PBEsol ΔSCF on r²SCAN+rVV10 geometries gives an F atom (bonded to Si of the surface; one of 2 alike) of reacted ClF3 (split into CH3Cl (with CH3 from the slab, with no bond to the surface), CH3F (with CH3 from the slab, with no bond to the surface) and 2 × F (on Si)) on α-cristobalite SiO2(101) with 2.4 OSiMe3 and 2.4 OH per nm² (coverage 0.61 per nm²) (remark: not checked against measurements; one of several forms of this termination; other products may be lower) a core-level F 1s binding-energy shift relative to F bonded to Cl in gaseous ClF3, a mean over 3 such atoms of -2.27 eV. PBEsol ΔSCF on r²SCAN+rVV10 geometries gives an F atom (bonded to Cl; accepting an H bond from O) of intact adsorbed ClF3 on hydroxylated (0001) surface of wurtzite ZnO with 5.6 bridging OH groups per nm² (coverage 0.92 per nm²) (remark: not checked against measurements; the slab has an unscreened polarization field; partly dissociated, with a bond stretched by over 18%; at best metastable, as a reacted form is lower; a bond of the surface opens; less sure, as electrons probably drifted into a level that the hole pulls down) a F 1s core-level binding energy shift ΔE_B referenced to F in the 1.61 Å F–Cl bond of the free ClF3 molecule of -7.97 eV.